* GaNbO4 (I41md): DFT (r2SCAN) formation energy -2.51 eV/atom
* Cs2GaTiS4 (Fddd): r²SCAN+rVV10 magnetic moment 0.00 μB/atom